(0 1 0) GaIn₂BiS₆ surface [P2₁/m], film thickness 3.8 Å
functional: GGA-PBEsol
valence band maximum below the vacuum level: 6.3 eV

(1 1 0) WLiNa₃O₅ surface [P1̄], film thickness 8.7 Å
functional: N12-SX
valence band maximum below the vacuum level: 5.9 eV

Ge₂ZrF₈ [C2/m], sheet, number of layers: 1
functional: vdW-DF3-opt2
valence band maximum below the vacuum level: 7.2 eV

Bi₂Sb₄Se₄Te₅ [Cm], sheet, number of layers: 1
functional: HISS
remark: doubtful
valence band maximum below the vacuum level: 5.4 eV

(0 0 1) InCa₃N₃ surface [Cmcm], film thickness 5.0 Å
functional: r²SCAN
valence band maximum below the vacuum level: 3.6 eV

(1 0 0) ordered Cs₀.₆Rb₀.₄I surface [C2/m], film thickness 7.6 Å
functional: HSE
valence band maximum below the vacuum level: 5.3 eV

KMnSbI6 [P312], (11-20) surface, 7.6 Å film
functional: r²SCAN
valence band maximum below the vacuum level: 6.4 eV

(0 1 0) In₃As₂Sb surface [Cmc2₁], film thickness 11.4 Å
functional: HSE
valence band maximum below the vacuum level: 5.1 eV

(112̄0) Ga₃BN₃P surface [P3m1], film thickness 4.8 Å
functional: r²SCAN+rVV10
valence band maximum below the vacuum level: 5.5 eV

HgGeSe [P21/m], (100) surface, 7.9 Å film
functional: GGA-PBEsol
valence band maximum below the vacuum level: 4.6 eV

(1 0 0) TaHfScO₆ surface [P4₂nm], film thickness 7.2 Å
functional: DFT-LDA
valence band maximum below the vacuum level: 7.8 eV

LiCaAs, (001) film, about 8 Å thick
functional: SOGGA
valence band maximum below the vacuum level: 2.6 eV

(112̄0) ZnSrOTe surface [P6₃mc], film thickness 4.2 Å
functional: N12
valence band maximum below the vacuum level: 4.7 eV

CoFCl, sheet
functional: HSE
valence band maximum below the vacuum level: 7.7 eV

AsSe2 [C2/m], sheet, 2 layers
functional: r²SCAN+rVV10
valence band maximum below the vacuum level: 5.2 eV

(112̄0) Zr₂N₂S surface [P3̄m1], film thickness 7.2 Å
functional: HSE03
valence band maximum below the vacuum level: 4.7 eV

(1 1 0) RuBa₂LiO₆ surface [Fm3̄m], film thickness 5.6 Å
functional: HISS
remark: doubtful: this k-mesh is coarse for a metal
valence band maximum below the vacuum level: 6.6 eV

(0 0 1) AgScSe₂ surface [P2₁2₁2₁], film thickness 6.5 Å
functional: HSE12s
valence band maximum below the vacuum level: 6.8 eV

(0 1 0) PtNa₂S₂ surface [Immm], film thickness 13.2 Å
functional: DFT-LDA
valence band maximum below the vacuum level: 4.9 eV

α-cristobalite GeO2 [P41212], (001) surface, 9.0 Å film
functional: r²SCAN
valence band maximum below the vacuum level: 8.3 eV

LiSrP [P-6m2], (11-20) surface, 6.4 Å film
functional: GGA-PBEsol
valence band maximum below the vacuum level: 3.2 eV

(1 0 0) AlB₂PAs₂ surface [Imm2], film thickness 8.8 Å
functional: r²SCAN
valence band maximum below the vacuum level: 5.6 eV

(0 1 0) Sr₃SiCl₂ surface [Immm], film thickness 13.2 Å
functional: DFT-LDA
valence band maximum below the vacuum level: 2.3 eV

(0 1 0) Y₂MgTe₄ surface [C2/m], film thickness 10.6 Å
functional: DFT-LDA
valence band maximum below the vacuum level: 5.3 eV

PtPd2Te3Se3 [R3], sheet, 1 layer
functional: r²SCAN+rVV10
remark: doubtful
valence band maximum below the vacuum level: 4.9 eV

(1 0 0) ordered Ga₀.₈Al₀.₂As surface [I4̄], film thickness 18.0 Å
functional: r²SCAN
valence band maximum below the vacuum level: 4.7 eV

Bi2Sb2STe5 [P2/m], sheet, 1 layer
functional: DFT-LDA
valence band maximum below the vacuum level: 5.2 eV

(0 1 0) ordered Ga₀.₈Al₀.₂As₀.₂Sb₀.₈ surface [Cm], film thickness 4.3 Å
functional: GGA-PBEsol
valence band maximum below the vacuum level: 5.0 eV

Pt₃Se₄Te₂, vanadium incorporated on the platinum sublattice (next to 3 Se and 3 Te) in a sheet, 1 out of 9
functional: PBEsol+SOC
remark: doubtful
valence band maximum below the vacuum level: 4.7 eV

(1 0 0) In₆PSb₅ surface [C2], film thickness 6.8 Å
functional: DFT-LDA
valence band maximum below the vacuum level: 4.8 eV

ordered MoS₀.₅SeTe₀.₅, sheet
functional: TASK
remark: doubtful
valence band maximum below the vacuum level: 4.8 eV

(101̄0) ThSrCl₆ surface [R3̄], film thickness 5.9 Å
functional: HSE
valence band maximum below the vacuum level: 8.4 eV